{"formula": "c-BN", "case": "substitutional magnesium on the boron site, charge +1, spin 1, about C3v symmetry, nucleus: N with 3 B at 1.51 to 1.53 Å and 1 Mg at 1.85 Å, with the most spin, mean of 3 alike", "xc": "DD-PBE0 on HSE06 geometries", "remark": "probably depends on the cell's size", "a_iso(¹⁴N) [MHz]": 5.76, "¹⁴N dipolar HFCC A_dip (A∥ = A_iso + 2A_dip) [MHz]": 8.17, "e²Qq/h (¹⁴N) [MHz]": -0.58, "net unpaired spin inside the atomic Voronoi polyhedron [electrons]": 0.290}
{"formula": "the reactant complex of the gas-phase ligand exchange SnHCl3 + BH3 → SnH2Cl2 + BH2Cl", "case": "singlet", "xc": "ωB97M-V//ωB97X-D3(BJ)", "remark": "not checked against measurements", "H − H(separated reactants) at 298 K [kJ mol⁻¹]": -39.9}